Calculated properties

| compound | functional | remark | n-type Schottky barrier height [eV] | p-type Schottky barrier height [eV] |
|---|---|---|---|---|
| aluminum(111)/CuBSe<sub>2</sub>(110) interface | r²SCAN+rVV10 with HSE06 band edges | this method failed a lab check: a barrier's change between two metals on one substrate | 1.56 | 0.787 |